DFT results

Q: What does r²SCAN give for a Si atom (bonded to 3 O at 1.66 to 1.67 Å and 1 Mo at 2.62 Å; 2.1 Å into the amorphous SiO2 from the electrode's outer plane) in a stack of amorphous SiO₂ sandwiched between Mo(110) electrodes with 1.8 additional O atoms/nm² (remark: one small model of the interface; the stack has a lower, rebuilt form)?
A: The Bader charge on Si in the ground state is 2.21 e and the core-hole-induced increase in on-site electron occupation for bands within about 1 eV of EF is 0.03.

Q: What does harmonic transition-state theory on optB88-vdW//rev-vdW-DF2 give for the reaction Al(N(CH3)2)(Me-amd)* → Al(N(CH3)2)* + Me-amd* on Al/Ni-terminated NiAl(110) (Me-amd: N,N'-dimethylacetamidinate) (remark: the same calculation in rev-vdW-DF2 missed its lab check on barriers; the saddle has no imaginary mode on a rigid slab; DFT didn't follow the whole path)?
A: The log10(k1/s⁻¹), forward step, T = 200 °C is 0.4, the log10(k1/s⁻¹), forward step, T = 300 °C is 2.4, the log10(k1/s⁻¹), forward step, T = 400 °C is 3.7 and the log10 of the reverse rate constant in s⁻¹ at 300 °C, per site at unit coverages is 10.5.

Task: estimate the LC-ωPBE-D3(BJ)/SMD//B3LYP-D4 result for the transformation of Si(OH)₃(OCH₃) plus H₂O into CH₃OH plus Si(OH)₄ under aqueous conditions (undissociated species, c = 1 mol/L, pure H2O as implicit solvent only) (remark: checked against only a few measurements).
Answer: Gibbs free energy of reaction at 25 °C -9.3 kJ/mol

Task: estimate the HSE06 + Boltzmann transport with a constant mean free path result for MgIr2 [P63/mmc] (r2SCAN structure) (remark: the same calculation in r2SCAN missed its lab check).
Answer: effective carrier density derived from the magnitude of the averaged Hall coefficient at 295 K 2.43 ×10²² cm⁻³ and 295 K Hall mobility per nm of MFP 2.43 cm²/Vs

Task: estimate the r²SCAN+rVV10//rev-vdW-DF2 result for the reaction SiHBr* → SiH* + Br* on W(110) (remark: the same calculation in rev-vdW-DF2 missed its lab check).
Answer: energy barrier for the surface reaction from the adsorbed initial state 0.40 eV

Q: What does ωB97M-V without VV10//ωB97X-D3(BJ) give for gaseous Ru(OMe)2 (name: dimethoxoruthenium) (remark: not checked against measurements)?
A: The orientationally averaged static electronic polarizability is 11.6 Å3.

Q: What does transition-state theory on r²SCAN+rVV10 give for the reaction O-H* + Hf(NMe2)4 → O-Hf(NMe2)3* + HNMe2 (Hf(NMe2)4 = tetrakis(dimethylamido)hafnium) at a full inhibitor layer of bis(dimethylamino)dimethylsilane (bound by SiMe2(NMe2)2 + H* → SiC4H12N* + C2H7N; 1.7 per nm²), less one molecule per cell, on amorphous HfO2 with 6.7 OH per nm² (1.19 nm² cell, gas at 10 Pa) (remark: not checked against measurements; one patch of a glass that a learned potential made; other bonds change too; with estimated vibrations)?
A: The log10(r_net / s⁻¹) per site at 150 °C, competing reactions neglected is 4.1, the log10(r_net / s⁻¹) per site at 250 °C, competing reactions neglected is 4.1 and the log10(r_net / s⁻¹) per site at 350 °C, competing reactions neglected is 4.0.

Q: What does rev-vdW-DF2 with HSE06 band edges give for Co at an interstitial site in AsGeSe [#52] (atoms exchanged with reservoirs of the pure elements) (remark: a lower state may be missing; not checked against measurements)?
A: The formation energy (EF = Eg/2) is 1.41 eV and the stable charge state q at midgap EF is 1 e.

Q: What does DD-RSH-CAM give for C on In's site in zinc-blende InP [F-43m] (remark: unreliable, as a larger cell changes the relaxation energy greatly; this method missed its lab check on levels)?
A: The mean phonon energy ħω for hole capture at q = 0 is 19 meV.

Task: estimate the r²SCAN+rVV10 result for a vacuum-separated HfO₂ (101) slab containing 6 cation planes and constructed from the tetragonal structure (space group P42/nmc) (indexed using lattice parameters 3.6, 3.6 and 5.2 Å, nothing adsorbed, 1 Be-for-Hf substitution(s) with 1 O vacancy per 45 Å² cell, dopants at the film center) (remark: not checked against measurements; the doped film is only metastable).
Answer: ⟨ECoN⟩ of Be 3.9, mean Be bond distance 1.702 Å, avg. Be partial charge (Bader) 1.75 e, separation of the closest Be–V_O pair 2.47 Å and average change in bond vectors far from the dopants 0.13 Å

Task: estimate the LAK result for CaCu5-type YCu5 [P6/mmm] (remark: not checked against measurements).
Answer: total Fermi surface area, summed over both spins 31.8 Å⁻², average Fermi velocity 7.13 ×10⁵ m/s and Fermi-level DOS per atom 0.436 states/(eV atom)

Q: What does r²SCAN give for Si₂W [#139] (C11b-type, [110] compression, transverse and shear stresses relaxed) (remark: past the first instability in r2SCAN)?
A: The smallest silicon–silicon separation at maximum stress between atoms that were neighbours at zero strain is 2.3 Å, the maximum Si-Si distance at maximum stress among pairs that are neighbors at zero strain is 2.93 Å, the d_min(W–Si) at peak stress (neighbor pairs of the unstrained lattice) is 2.37 Å and the length of the longest original W–Si bond at the stress maximum is 2.81 Å.

Task: estimate the r²SCAN on HSE06 geometries result for the Ga–vacancy pair in diamond cubic Si [#227] (charge 0, spin 1/2, about Cs symmetry, nucleus: Si with 3 Si at 2.37 to 2.44 Å, 3.73 Å from the atom with the most spin, mean of 2 alike).
Answer: atomic spin population (Voronoi partitioning) 0.046 electrons

Q: What does scalar-relativistic LDA give for an isolated pair of neutral Be and N atoms (lowest electronic state found, relative to the separate atoms) (remark: not checked against measurements)?
A: The interaction energy at a separation of 0.05 Å is 5947.1 eV, the interaction energy at a separation of 0.07 Å is 3828.0 eV, the interaction energy at a separation of 0.1 Å is 2325.1 eV, the interaction energy at a separation of 0.125 Å is 1662.6 eV, the interaction energy at a separation of 0.15 Å is 1238.8 eV and the interaction energy at a separation of 0.2 Å is 738.5 eV.

Task: estimate the ωB97X-D3(BJ) result for gaseous TaCl(NMe2) (name: chloro(dimethylamido)tantalum) (remark: a ground state's spin is unsure).
Answer: Ta–Cl separation 2.285 Å, Ta–N separation 1.928 Å and θ(Cl–Ta–N) 141 °

Task: estimate the rev-vdW-DF2 result for the reaction C2H5* + O* → C2H4* + OH* on Ir(111).
Answer: C-H separation at the saddle point for the dissociating bond 1.38 Å, H–O distance in the transition state, forming bond 1.39 Å, rigid-slab imaginary frequency at the first-order saddle point, given as a positive number 1428 cm^-1, net Bader charge of the adsorbate at the transition state -0.66 e and ΔE_ZPE‡ for the forward reaction -0.15 eV